* rhombohedral Ag6 Cu1 (R-3): EAM (force field) G_H 33.76 GPa, isotropic Young's modulus in the Voigt–Reuss–Hill (VRH) scheme 92.14 GPa, C11 171.5 GPa, C12 90.49 GPa, C13 78.45 GPa, C33 182.1 GPa
* orthorhombic calcium iodide (Pnma): HSE06 hybrid DFT G_H 6.05 GPa, isotropic Young's modulus in the Voigt–Reuss–Hill (VRH) scheme 15.20 GPa, Poisson's ratio ν_H in the Hill approximation 0.256, aggregate compressional wave velocity V_P 2.217 km s⁻¹, transverse sound velocity v_t of the polycrystalline aggregate 1.270 km s⁻¹, θ_D from elastic constants 119.6 K
* CrCo5 (Amm2): MEAM (force field) G_H 67.66 GPa, isotropic Young's modulus in the Voigt–Reuss–Hill (VRH) scheme 182.4 GPa, E − E(Cmmm) -16.08 meV per atom, Poisson's ratio ν_H in the Hill approximation 0.348, aggregate compressional wave velocity V_P 5.799 km s⁻¹, transverse sound velocity v_t of the polycrystalline aggregate 2.799 km s⁻¹
* orthorhombic In1 Se2 Y1 (Cmme): SevenNet-0 (machine-learned potential) G_H 11.88 GPa, isotropic Young's modulus in the Voigt–Reuss–Hill (VRH) scheme 31.53 GPa, maximum zone-centre vibrational frequency of the computational cell 187.6 cm^-1, Poisson's ratio ν_H in the Hill approximation 0.327, aggregate compressional wave velocity V_P 2.853 km s⁻¹, transverse sound velocity v_t of the polycrystalline aggregate 1.446 km s⁻¹